Simulation summary

crystal & space group & system & method & remark & total energy with respect to the P63mc-ordered phase [meV/atom] \\
\hline
NbInC$_2$ & No. 156 & P3m1 ordering, 12% unlike pairs & MACE-MPA-0 (machine-learned potential) & - & 20.64 \\
Ga2AlN3 & P3m1 & P3m1 order with 17% unlike pairs & SCAN & doubtful: it includes the strain energy of another functional's geometry & -0.175 \\